Simulation summary

Within r²SCAN, alpha-sodium metaaluminate (at 600 kelvin) is found to have a 100 × F_cubic/F_harmonic at classical thermal displacements of 19, a percentage contribution of four-phonon processes to the scattering of heat-carrying phonons of 13 and a 100 × κC/(κP + κC) of 5. Electrons in KLaPdO₃ [C2/m] was studied in HSE06 + spin-orbit coupling, where its thermopower at room temperature for a doping level of 1e+18 cm⁻³ equals -575 μV/K, its thermopower at room temperature for a doping level of 1e+19 cm⁻³ equals -377 μV/K, its thermopower at room temperature for a doping level of 1e+20 cm⁻³ equals -186 μV/K and its thermopower at room temperature for a doping level of 1e+21 cm⁻³ equals -49 μV/K. Holes in lithium magnesium nitride (LiMgN) [Pnma] was studied in r²SCAN + spin-orbit coupling, where its thermopower at 600 K for a doping level of 1e+18 cm⁻³ equals 795 μV/K, its thermopower at 600 K for a doping level of 1e+19 cm⁻³ equals 597 μV/K, its thermopower at 600 K for a doping level of 1e+20 cm⁻³ equals 401 μV/K and its thermopower at 600 K for a doping level of 1e+21 cm⁻³ equals 217 μV/K. Within HSE06 + spin-orbit coupling, electrons in strontium orthoarsenate (Sr₃(AsO₄)₂) [R3̄m] is found to have a (PF/τ)_max (300 K) of 2.6 ×10¹⁰ W/(m K² s), a (PF/τ)_max (600 K) of 7.3 ×10¹⁰ W/(m K² s) and a (PF/τ)_max (900 K) of 13 ×10¹⁰ W/(m K² s). Within r²SCAN and r²SCAN+rVV10, YAsS₃ [Ama2] is found to have a total (electronic + ionic) dielectric constant of 10. InF2 [C2/c] was studied in r²SCAN, where its formation enthalpy equals -2.5 eV atom⁻¹. Within r²SCAN, CuCNH₂S₂ [P2₁2₁2₁] (remark: signs depend on the cell's orientation) is found to have a second-order nonlinear coefficient d14 of -0.69 pm/V. Within r²SCAN+rVV10, Sr₂Ca₃Sb₄ [P2₁/c] is found to have a Sr RMS displacement per axis at 298 K of 0.117 Å, a Ca RMS displacement per axis at 298 K of 0.110 Å and a Sb RMS displacement per axis at 298 K of 0.106 Å. Within r²SCAN+rVV10, SiSe2 [P21/c] is found to have an averaged Si self-IFC of 254 N/m and an averaged Se self-IFC of 148 N/m. ScAgPo₂ [P3̄m1] was studied in r²SCAN+rVV10, where its vibrational free energy F_vib at T = 50 K equals 15 meV atom⁻¹, its vibrational free energy F_vib at T = 100 K equals 6 meV atom⁻¹, its vibrational free energy F_vib at T = 200 K equals -27 meV atom⁻¹, its vibrational free energy F_vib at T = 298 K equals -73 meV atom⁻¹, its vibrational free energy F_vib at T = 600 K equals -256 meV atom⁻¹ and its vibrational free energy F_vib at T = 1000 K equals -559 meV atom⁻¹. AuAsSe [Pca2₁] was studied in r²SCAN+rVV10 and r²SCAN, where its stiffness matrix element C11 equals 34.6 GPa, its stiffness matrix element C12 equals 23.6 GPa, its stiffness matrix element C13 equals 32.6 GPa, its stiffness matrix element C22 equals 163 GPa, its stiffness matrix element C23 equals 25.9 GPa and its stiffness matrix element C33 equals 131 GPa. ordered Sc₁.₅Al₀.₅N [P6₃/mmc] was studied in r²SCAN, where its Sc RMS displacement per axis at 0 K equals 0.039 Å, its Al RMS displacement per axis at 0 K equals 0.064 Å and its N RMS displacement per axis at 0 K equals 0.052 Å.